* two CsCl-type RhAl(110) electrodes joined by 14.3 O atoms per nm², lower layer first, close-packed rows parallel: r2SCAN (remark: an idealized interface) net areal charge of the O from Bader (QTAIM) partitioning -23.7 e/nm²
* bcc Mo(001)/O (3.4 atoms/nm²)/bcc Mo(001) interface, lower layer first, close-packed rows parallel: r2SCAN (remark: an idealized interface) net areal charge of the O from Bader (QTAIM) partitioning -4.0 e/nm²
* O-decorated (6.8 atoms/nm²) fcc Cu(111)/hcp Ru(0001) interface, layers listed bottom to top, 13:12 commensurate supercell, up to 1.4% strain, close-packed directions misaligned by 16° between successive crystals: r2SCAN (remark: an idealized interface; a lower structure may exist) net areal charge of the O from Bader (QTAIM) partitioning -7.0 e/nm²
* the Os2Al3-type Ru2Al3(110) / 8 O atoms per nm² / Os2Al3-type Ru2Al3(110) junction, listed from the bottom up, close-packed rows parallel: r2SCAN (remark: an idealized interface; a lower structure may exist) net areal charge of the O from Bader (QTAIM) partitioning -14.3 e/nm²
* TiSi2(001)/O/TiSi2(001) sandwich structure (C54 TiSi2, 6.8 O atoms per nm²), stacking order from bottom to top, parallel close-packed directions, axes chosen so that a < b < c: r2SCAN (remark: an idealized interface; a lower structure may exist) net areal charge of the O from Bader (QTAIM) partitioning -10.7 e/nm²
* D023 Al3Zr(114) / 7.7 O atoms per nm² / D023 Al3Zr(114) junction, stacking from bottom to top, close-packed rows parallel, leads aligned: r2SCAN (remark: an idealized interface) net areal charge of the O from Bader (QTAIM) partitioning -13.5 e/nm²
* the Pd3Si-terminated Fe2P-type Pd2Si(0001) / 2.8 O atoms per nm² / Pd3Si2-terminated Fe2P-type Pd2Si(0001) junction, listed from the bottom up, close-packed rows parallel, the two leads aligned: r2SCAN (remark: an idealized interface; a lower structure may exist) net areal charge of the O from Bader (QTAIM) partitioning -4.3 e/nm²
* bcc Mo(110) / 7.1 O atoms per nm² / bcc W(110) junction, listed bottom to top, strain ≤ 0.3%, close-packed rows parallel: r2SCAN (remark: an idealized interface) net areal charge of the O from Bader (QTAIM) partitioning -8.6 e/nm²